Simulation summary

crystal & symmetry & case & method & result \\
\hline
skutterudite Sn₃Ir₂S₃ & - & - & r2SCAN & lattice thermal conductivity κa at 300 K from r2SCAN BTE calculations 9.32 W/(m K); r2SCAN lattice thermal conductivity κL in the b direction at 300 K from the phonon Boltzmann equation 9.32 W/(m K); lattice thermal conductivity along [001] at 300 K obtained by solving the BTE with r2SCAN force constants 11.19 W/(m K); r2SCAN BTE mean free path Λ50 at 50% thermal conductivity accumulation at 300 K 239.7 nm; directionally averaged lattice thermal conductivity κl at 300 K for a monoisotopic composition (Peierls–Boltzmann equation, r2SCAN) 10.07 W/(m K); four-phonon contribution to the total scattering rate of heat-carrying phonons at 300 K (BTE, r2SCAN) 2.8 % \\
NaCl-type potassium hydride & - & - & HSE06 & calculated bandgap 4.50 eV \\
CdZn3S4 & P-43m & - & r2SCAN & CBM effective mass 0.19 mₑ \\
LaRhSe₃ & Pnma & temperature: 600, carriers: electrons, doping: 19 & strained cells' stresses (r2SCAN+rVV10) & longitudinal (P-wave) modulus fed into AMSET 146 GPa \\
Sc₃Hf₄N₈ & C2/m & - & r2SCAN with the coupling to phonons & γ (r2SCAN) 4.96 mJ/(mol K²) \\
ZnGaON & Pmc2₁ & - & Boltzmann equation in r2SCAN & fraction of the phonon thermal conductivity carried by interband tunneling at 300 K (r2SCAN BTE) 0.33 %; ratio of largest to smallest principal lattice thermal conductivity at 300 K from the phonon Boltzmann equation at the r²SCAN level 1.33; smallest eigenvalue of the κL tensor at 300 K (r2SCAN-BTE) 32.46 W/(m K); average phonon linewidth-to-frequency ratio at 300 K from the Boltzmann transport equation with r2SCAN 0.94 %; isotropic average of the lattice thermal conductivity tensor at 300 K (Boltzmann transport, r2SCAN meta-GGA) 38.37 W/(m K); r²SCAN κl,avg at T = 300 K and grain size d = 20 nm 7.69 W/(m K) \\
Pr₂Ni & C2/m & (20-1) slab & r2SCAN & surface energy per unit area 0.63 J m-2 \\
Cu₂CdSnTe₂Se₂ & C2 & - & Boltzmann equation in r2SCAN+rVV10 & fraction of the phonon thermal conductivity carried by interband tunneling at 300 K (r2SCAN BTE) 2.25 %; ratio of largest to smallest principal lattice thermal conductivity at 300 K from the phonon Boltzmann equation at the r²SCAN level 1.21; smallest eigenvalue of the κL tensor at 300 K (r2SCAN-BTE) 3.46 W/(m K); average phonon linewidth-to-frequency ratio at 300 K from the Boltzmann transport equation with r2SCAN 2.69 %; r²SCAN+rVV10 κl,avg at T = 300 K 3.92 W/(m K) \\
cadmium metagermanate & C2/c & - & derived from AMSET without the carriers' screening of phonons (r2SCAN's bands fitted to HSE06's, with spin-orbit coupling), and from the phonons' Boltzmann equation (r2SCAN) & peak n-type ZT at 900 K with the lattice thermal conductivity scaled from 300 K 0.1503 \\
rubidium tellurate & P2₁/c & - & r2SCAN+rVV10 & formation energy per atom -1.58 eV atom⁻¹ \\
Pr2Pt2In & P4/mbm & (210) surface & r2SCAN & workfunction 3.85 eV \\
Zr4ON3 & Cmmm & - & r2SCAN & magnetization M 0.00 μ_B/atom \\